First-principles data

(1 0 1) Co2 Gd1 Si2 surface in I4/mmm, Si termination above Co
functional: DFT-r2SCAN
half the trace of the surface stress tensor (tensile positive): 1.2 N/m